Ga3In2Sb5 (#44) by HSE -> calculated band gap 0.41 eV [experiment: Ga0.6In0.4Sb (alloy, F-43m): band gap = 0.4 eV (polycrystal, 300 K, electrical and optical)]
RbZn2BO3Cl2 (R32), at 3 GPa by GGA-PBEsol (remark: without LO-TO splitting) -> highest zone-center phonon 1274 cm-1
PbS2Zn (#31) by SevenNet-l3i5 (machine-learned potential) -> bulk modulus 27 GPa
AuF6Fe (#148) by MACE-MPA-0 (machine-learned potential) -> volume 15.3 Å³/atom
zinc-blende SiGe (F-43m), +1% biaxial strain in the (110) plane by HSE -> calculated smallest direct gap 2.305 eV
In2S2SnTe2 (#160) by rVV10 -> volume 28.1 Å³/atom
CoF6In (#148) by GGA-PBEsol -> elastic constant C13 22.96 GPa, elastic constant C33 80.87 GPa, elastic constant C44 41.90 GPa, largest spin moment on one atom 3.087 μB, Poisson's ratio (Hill average) 0.097, longitudinal speed of sound in a polycrystal 3.637 km/s
Al2PbS4 (#97) by HSE -> lowest optical phonon at the zone centre (negative if imaginary) -33.03 cm⁻¹
GeHfO8Zr2 (#111) by HSE (remark: doubtful: it includes the strain energy of another functional's geometry) -> formation energy -3.21 eV/atom
Al3Ca3Ga2Zn (#189) by HSE -> density of states within about 0.2 eV of the Fermi level 0.314 states/eV per atom
weberite-type La3O7Ta, uniaxial [010] strain of -3%, laterally clamped by r²SCAN -> mean distance to the nearest neighbour 2.144 Å, shortest distance from Ta to its first shell of neighbours 1.981 Å, longest distance from Ta to its first shell of neighbours 2.006 Å
In2S2Se (Cc) by GGA-PBEsol -> formation energy -0.52 eV/atom